| Formula | Symmetry | System | Theory | Remark | Result | expt. |
|---|---|---|---|---|---|---|
| Br | I4/mmm | - | PET-OMat-S (machine-learned potential) | doubtful: it includes the strain energy of another functional's geometry | energy relative to the Cmce structure 198.1 meV/atom | - |
| orthorhombic Mg2VO3 | No. 71 | -2% strain applied along the [010] axis | DFT-PBEsol | - | net moment 0.00 μB/atom | - |
| orthorhombic K2HfHF5 | No. 38 | at 8 GPa | DFT-HSE06 | - | onset of strong absorption (10 per μm) 7.151 eV; reflectance at 589 nm 5.003 %; refractive index at 589 nm 1.576; extinction coefficient at 589 nm 0.000; refractive index at 193 nm 1.778; extinction coefficient at 193 nm 0.000 | - |
| BaSbH | P1 | +1.5% biaxial strain in the (010) plane | SevenNet-0 (machine-learned potential) | - | energy relative to the unstrained cell 1.471 meV/atom; mean in-plane stress, positive in tension 0.530 GPa | - |
| cubic BaSrNiSbO6 | No. 216 | - | DFT-PBEsol | - | energy of formation -1.93 eV/atom | - |
| rhombohedral tristrontium diarsenide | No. 167 | - | HISS | doubtful | hole mass (harmonic mean over directions) 0.516 m_e | - |
| rhombohedral copper aluminum selenide | No. 160 | - | RPA@r2SCAN | - | energy of formation -0.73 eV/atom | - |
| C2H8IN | C2/m | - | HSE06+D3 | - | volume 11.4 Å³/atom | - |
| orthorhombic strontium tin oxide | No. 74 | at 10 GPa | DFT-HSE06 | - | lattice constant a 5.606 Å; lattice constant b 7.892 Å; lattice constant c 5.673 Å; density 6.730 g/cm³; mean distance to the nearest neighbour 2.105 Å; shortest distance from O to its first shell of neighbours 2.020 Å | SrSnO3 (orthorhombic, Pnma) at ambient pressure: density 6.56 g/cm³ (powder, X-ray density) |
| layered perovskite Sr2MoO4 | - | -1% strain applied along the [001] axis | DFT-PBEsol | - | volume 13.7 Å³/atom | - |
| tetragonal CoIr4Zn | No. 123 | in the unit cell of CoPt4Zn | PBEsol+DMFT | - | calculated band gap 0.00 eV | - |
| trigonal VTi2Si3C6 | No. 156 | -2% strain applied along the [11-20] axis | MACE-MPA-0 (machine-learned potential) | - | volume 11.5 Å³/atom | - |